Computed values

[rev-vdW-DF2] bilayer of α-In2Se3-type Ga2Te3 (fourfold side up) on α-In2Se3-type Ga2Te3 (fourfold side down) midway between AbBcA BcAaB and AbBcA CaBbC stacking, sites lettered from the bottom, anions in capitals (remark: not checked against measurements; rough, as the gap is nearly or fully closed; a layer's own planes slip at some shifts, so it may keep its form only by symmetry; a layer's own planes begin to slip between the stable stackings; sensitive to the choice of valence shells): energy relative to the AbBcA BcAaB stacking = 14.95 meV per unit cell
[r2SCAN+rVV10] bilayer of α-In2Se3-type In2Te3 (fourfold side up) on α-In2Se3-type In2Te3 (fourfold side down) with its upper layer shifted 1/6 of the cell's long diagonal from AbBcA AbCcA stacking, sites lettered from the bottom, anions in capitals, AbBcA BcAaB is at 1/3 (remark: not checked against measurements; a layer's own planes slip at some shifts, so it may keep its form only by symmetry): energy relative to the AbBcA BcAaB stacking = 61.42 meV per unit cell, van der Waals gap (distance between facing atomic planes) = 3.345 angstrom